crystal	symmetry	system	method	result
ordered Ge0.125Si0.875	Pmm2, #25	-	SevenNet-l3i5 (machine-learned potential)	K_0 89 GPa
MgCd2Zn3O6	Cm, #8	under uniaxial strain of +3% in the [001] direction	DFT (PBEsol)	cell volume per atom 13.3 A^3/atom